First-principles data

monoclinic KLiBaCl₄ (No. 11)
functional: r²SCAN+rVV10
distance to the next valence band: 0.00 eV

monoclinic Rb₄CuAuAs₂ (No. 12)
functional: r²SCAN+rVV10
distance to the next valence band: 0.43 eV